Calculated properties

| Crystal | Symmetry | Case | Method | Remark | Result |
|---|---|---|---|---|---|
| α-Al2O3 | R-3c | Fe on Al's site, charge 0, spin 5/2, about C3 symmetry, nucleus: O with 3 Al at 1.84 to 1.97 Å and 1 Fe at 1.92 Å, 1.92 Å from the atom with the most spin, mean of 3 alike | r2SCAN on HSE06 geometries | in a test radical the isotropic part was over 25% off the all-electron value | isotropic ¹⁷O hyperfine coupling a -13.5 MHz; axial ¹⁷O hyperfine coupling b (A∥ = a + 2b) -2.68 MHz |
| Ta solute at the (112̄4)[11̄00] symmetrical tilt grain boundary in hcp Ru | - | solute at its minimum-energy site, area per solute 0.65 nm² | r²SCAN | - | shortest Ta-Ru distance from the solute 2.74 Å; Bader charge of the Ta solute 1.37 e; Voronoi volume of the Ta solute 16.0 Å³ |
| cubic gallium arsenide | - | chromium substitutional on gallium, M_tot = 3 μ_B at q = 0, M_tot = 4 μ_B at q = -1 | HSE06 | from an extrapolated curve; such barriers missed their lab check, and real ones can be far lower | classical capture barrier from the configuration-coordinate curves (electron capture at charge 0) 0.68 eV; classical capture barrier from the configuration-coordinate curves (hole capture at charge -1) 0.39 eV |
| amorphous mixed oxide of indium, gallium and zinc in the atomic proportions 10:1:1 | - | O atom (neighbours In at 2.11 Å (which has 5 O), In at 2.19 Å (6 O), In at 2.24 Å (5 O), In at 2.33 Å (6 O)), no defects, quench #1 | LAK ΔSCF on r2SCAN geometries | not checked against measurements; a learned potential made the glass | core-level O 1s binding-energy shift (relative to its element's mean in the defect-free film) 0.02 eV |